DFT results

- Sr2BN2Br (space group R-3m): r2SCANh computed smallest direct gap 4.079 eV